First-principles data

r²SCAN gives a germanium substitutional on silicon (Ge_Si) in B20 RuSi (1 in every 16 substituted) (remark: doubtful: it includes the strain energy of another functional's geometry) a substitution energy E_sub of 0.85 eV.

PET-MAD-S 1.6 (machine-learned potential) gives a neutral carbon self-interstitial (C_i) in Nb3CN2 [Amm2] (pure-element reservoirs, 30-atom supercell) a defect formation enthalpy ΔHf of 3.92 eV.

HSE06@PBE gives the (11-20) surface plane of gallium aluminum arsenide (Ga2AlAs3) [P3m1] (4.1 Å slab) a calculated bandgap of 2.39 eV.

PBE predicts that a neutral hydrogen interstitial (H_i) in yttrium aluminum oxide (YAlO3) [R32] (cell size N_atoms = 40) has a total spin moment ms of the cell of 1 Bohr magnetons and a highest spin magnetic moment among all atomic sites of 0.081 Bohr magnetons.